Calculated properties

Task: estimate the r²SCAN result for the PdTiGe(11-20) surface [P-6m2] (10.6 Å film).
Answer: electronic density of states near the Fermi level (within about 0.2 eV) 0.606 states/eV per atom

Task: estimate the GGA-PBEsol result for the NiUSb2(101) surface [P4/nmm] (7.7 Å film).
Answer: electronic density of states near the Fermi level (within about 0.2 eV) 2.145 states/eV per atom, spin polarization near the Fermi level 65.62 % and largest local spin magnetic moment μ_spin 2.082 μ_B

Task: estimate the r²SCAN result for the Ge6SiC(010) surface [Cm] (5.6 Å film).
Answer: electronic density of states near the Fermi level (within about 0.2 eV) 0.290 states/eV per atom

Q: What does AM05 give for Ni5Si [Cmmm]?
A: The electronic density of states near the Fermi level (within about 0.2 eV) is 1.266 states/eV per atom, the spin polarization near the Fermi level is -9.91 % and the largest local spin magnetic moment μ_spin is 0.067 μ_B.

Task: estimate the HSE06 result for the Mn2Ti3Hf(110) surface [P4/mmm] (8.5 Å film).
Answer: electronic density of states near the Fermi level (within about 0.2 eV) 0.631 states/eV per atom

Task: estimate the GGA-PBEsol result for a (001) film of HfCoAl2 (about 13 Å thick (on the ordered crystal's own axes), with In for the outermost Al).
Answer: electronic density of states near the Fermi level (within about 0.2 eV) 0.485 states/eV per atom

Q: What does GGA-PBEsol give for the SnZnPdIr(100) surface [I-4m2] (8.3 Å film) (remark: doubtful)?
A: The electronic density of states near the Fermi level (within about 0.2 eV) is 0.494 states/eV per atom.

Task: estimate the LDA result for a (101)-oriented film of In4AuRh (about 7 Å thick ({111} on the underlying cubic axes)) (remark: doubtful).
Answer: electronic density of states near the Fermi level (within about 0.2 eV) 0.502 states/eV per atom

Task: estimate the optB88-vdW result for the Lu2MgGe2(100) surface [P4/mbm] (14.1 Å film).
Answer: electronic density of states near the Fermi level (within about 0.2 eV) 0.357 states/eV per atom

Task: estimate the r²SCAN+rVV10 result for NiRu4 [Immm].
Answer: electronic density of states near the Fermi level (within about 0.2 eV) 0.906 states/eV per atom

Task: estimate the r²SCAN+rVV10 result for ZnCuNiRh [F-43m].
Answer: electronic density of states near the Fermi level (within about 0.2 eV) 1.173 states/eV per atom and average vF 2.468 10⁵ m/s

Task: estimate the HSE06 result for Rh5NbMg4 [P4/mmm].
Answer: electronic density of states near the Fermi level (within about 0.2 eV) 0.323 states/eV per atom

Task: estimate the r²SCAN result for the Al3Au2NiZrSc2(010) surface [Amm2] (6.2 Å film).
Answer: electronic density of states near the Fermi level (within about 0.2 eV) 0.879 states/eV per atom

Q: What does MS-B86bl give for the (110) surface of HfZr2CN2 [I4/mmm] (4.6 Å film)?
A: The electronic density of states near the Fermi level (within about 0.2 eV) is 0.419 states/eV per atom.

Q: What does vdW-DF-C09 give for the (11-20) surface of VWAl [P3m1] (8.7 Å film)?
A: The electronic density of states near the Fermi level (within about 0.2 eV) is 0.946 states/eV per atom.

Task: estimate the r²SCAN+SOC result for the Mo4Ta5Hf(101) surface [P4/mmm] (12.6 Å film).
Answer: electronic density of states near the Fermi level (within about 0.2 eV) 0.929 states/eV per atom